NaRa3Os2O9 (space group P-3m1)
functional: r2SCAN
net magnetic moment: 0.00 μB per atom